LaSc₃Al₈ in Cm / HSE03+SOC / electronic density of states near the Fermi level (within about 0.4 eV): 0.483 states/eV per atom
Pb₃Sn₂HgSe₆ in P1̄, Sb on the Pb site (site 2 of 2), 1 in every 9 substituted / PBEsol / electronic density of states near the Fermi level (within about 0.4 eV): 0.192 states/eV per atom
SrMg2Rh in R3m / r2SCAN / electronic density of states near the Fermi level (within about 0.4 eV): 0.473 states/eV per atom
Au₃Cu₂ in P3̄m1 / BLYP / electronic density of states near the Fermi level (within about 0.4 eV): 0.305 states/eV per atom
infinite-layer SrCuO₂ in P4/mmm, Al on the Cu site, 12.5% Al substitution / mBEEF / electronic density of states near the Fermi level (within about 0.4 eV): 0.157 states/eV per atom
Bi3SbAsSe2 in P-1 / PBEsol / electronic density of states near the Fermi level (within about 0.4 eV): 0.329 states/eV per atom / alloy formation enthalpy from the C2/m parent compounds Bi₃Sb₂Se₂ and Bi₃As₂Se₂: 5.625 meV/atom
Sr2Au3Ga in Pmm2 / PBEsol / electronic density of states near the Fermi level (within about 0.4 eV): 0.513 states/eV per atom
MgRhZn in I4mm, Li on the Mg site, 1 in every 9 substituted / HISS / electronic density of states near the Fermi level (within about 0.4 eV): 0.197 states/eV per atom
Ru₃IrNiAl₅ in P4mm, Au on the Ni site, 1 in every 4 substituted / LDA / electronic density of states near the Fermi level (within about 0.4 eV): 0.470 states/eV per atom
In₂PSb in P3̄m1, neutral vacant Sb site (site 1 of 2), 36-atom simulation cell / r2SCAN+SOC / electronic density of states near the Fermi level (within about 0.4 eV): 0.357 states/eV per atom
Ti₈C₂N₃ in C2/m / PBEsol / electronic density of states near the Fermi level (within about 0.4 eV): 0.502 states/eV per atom / GH: 114.1 GPa / Hill-averaged Young's modulus: 285.9 GPa / ν (Hill average): 0.253 / vL (polycrystal): 8.355 km s⁻¹ / polycrystalline shear wave velocity: 4.803 km s⁻¹
ZrRhP in Pnma / LDA / electronic density of states near the Fermi level (within about 0.4 eV): 0.288 states/eV per atom
Ti₅NbC₂N₄ in P3m1, neutral vacant N site (site 1 of 4), 48-atom simulation cell / r2SCAN / electronic density of states near the Fermi level (within about 0.4 eV): 0.340 states/eV per atom
Ti2Mo8Ge3Si3 in P1, neutral Ti-on-Ge antisite (next to 2 Ge and 8 Mo), 32-atom cell / r2SCAN / electronic density of states near the Fermi level (within about 0.4 eV): 0.578 states/eV per atom
Fe₂CoGa in P4/mmm, Sn on the Ga site, 1 in every 8 substituted / r2SCAN / electronic density of states near the Fermi level (within about 0.4 eV): 0.522 states/eV per atom / spin polarisation in the vicinity of the Fermi level: -32.06 % / net spin magnetisation per cell: 55.91 Bohr magnetons / largest local magnetic moment (spin contribution): 2.828 Bohr magnetons
Mg3Y3Au2Cu in P31m / PBEsol / electronic density of states near the Fermi level (within about 0.4 eV): 0.777 states/eV per atom